Cs5CuSb2 (space group #166) / DFT (PBEsol) / frequency of the lowest Γ-point optical mode (negative values denote imaginary frequencies): 30.35 1/cm
Cs2SnCl3Br (space group #107) / DFT (PBEsol) / frequency of the lowest Γ-point optical mode (negative values denote imaginary frequencies): 17.91 1/cm
Cd4ZnSeTe4 (space group #8) / Stillinger-Weber (force field) / frequency of the lowest Γ-point optical mode (negative values denote imaginary frequencies): 57.18 1/cm
AgCu2GaS4 (space group #31) / SevenNet-0 (machine-learned potential) / frequency of the lowest Γ-point optical mode (negative values denote imaginary frequencies): 40.65 1/cm